First-principles data

When WS2 grown in a hydrogen ambient (10^−3.5 bar, 1100 °C, anion share 0.75) with Ta at a doping level of 10^20.5 cm⁻³ and given a post-growth anneal at 425 °C is calculated with r2SCAN (remark: hydrogen from H2 or its compound with the anion, whichever gives it the lower chemical potential), the log10 of the free hole concentration p in cm⁻³ is 20.50, the log₁₀(solubility/cm⁻³) is 20.82 and the thermodynamic supersaturation is -0.237 eV.